First-principles data

WO₃ (tungstia) (Cmcm) | r2SCAN meta-GGA | dE_g/dP: -24.2 meV/GPa | theoretical volumetric deformation potential of the energy gap: 3.70 eV | theoretical rate of change of the minimum vertical gap with the natural logarithm of volume: 4.23 eV | bulk modulus: 153 GPa [experiment: WO3 (P21/c): bulk modulus = 27 GPa]
RhYO₃ (Pnma) | r2SCAN meta-GGA | dE_g/dP: 5.3 meV/GPa | theoretical volumetric deformation potential of the energy gap: -1.06 eV | theoretical rate of change of the minimum vertical gap with the natural logarithm of volume: -1.06 eV | bulk modulus: 201 GPa